Calculated properties

crystal  symmetry  theory  remark  result
YPtAl<sub>4</sub>  Cmcm  DFT-r2SCAN  -  reflectance at 450 nm 58 %; reflectance at 550 nm 56 %; reflectance at 633 nm 60 %; reflectance at 650 nm 61 %
ErPaN<sub>2</sub>Se  I4mm  DFT-r2SCAN  4f levels left out  E<sub>hull</sub> 0.0 meV/atom; calculated density 9.28 g cm⁻³
C13H8Br2ClNO  P-1  r2SCAN+rVV10  -  shortest C–Br distance 1.89 Å
Ba8PdGa2  C2/m  DFT-r2SCAN  -  5p orbital population per Ba atom (occupied states) 6.0; centroid of the occupied Ba 5p PDOS (E<sub>F</sub> = 0) -14.39 eV; 4d orbital population per Pd atom (occupied states) 9.7; centroid of the occupied Pd 4d PDOS (E<sub>F</sub> = 0) -2.46 eV; 4s orbital population per Ga atom (occupied states) 1.7; centroid of the occupied Ga 4s PDOS (E<sub>F</sub> = 0) -5.36 eV
Ca<sub>13</sub>Nb<sub>3</sub>Si<sub>8</sub>O<sub>36</sub>  P1  DFT-r2SCAN  -  modulus of hydrostatic compression 101 GPa
Zr2Ni3Zn9  C2/c  DFT-r2SCAN  -  resistivity × MFP, worst axis 30.3 ×10⁻¹⁶ Ω m²
K2LaAtO6  Fm-3m  DFT-r2SCAN  -  atomic volume 16.4 Å^3/atom
TaNbCAs  P-6m2  DFT-r2SCAN  -  computed band gap 0.00 eV
C21H14O2Se  P1  DFT-HSE06  -  computed band gap 3.10 eV
La3HfP5  P63/mcm  DFT-r2SCAN  -  atomic volume 22.3 Å^3/atom
MnZrBr<sub>6</sub>  P-31c  r2SCAN+U+rVV10  -  shortest Zr–Br distance 2.64 Å; shortest Mn–Br distance 2.69 Å
Fe5Ni  P4/mmm  DFT-r2SCAN  -  real dielectric function ε<sub>1</sub>(633 nm) -3.0; imaginary part of the dielectric constant at a wavelength of 633 nm 22